Calculated properties

According to DFT (r2SCAN), a Zn atom (bonded to 4 O; to 5 O without the defect; 3.65 Å from the defect) at an O vacancy (charge +2; the missing O was bonded to 1 Ga and 2 Zn; nearest metals Ga at 2.0 Å, Zn at 2.1 Å, Zn at 2.7 Å, Ga at 3.1 Å and Ga at 3.1 Å) in amorphous InGaZnO4 cooled from the melt at 3 K/ps (remark: not checked against measurements; a learned potential made the glass; the structure isn't a minimum in HSE06; includes a lasting rearrangement of the glass; without the cell's charged background, about 0.2 eV higher per unit of positive charge; with the core hole its sign may differ) has a Zn 1s BE shift (initial state only) vs. mean Zn BE of the defect-free film of 0.20 eV and a defect-induced initial-state shift in the Zn 1s binding energy of the same atom of 0.03 eV.